DFT results

[r²SCAN+rVV10] In2TeS4 (space group I4/m): formation energy = -0.5 eV/atom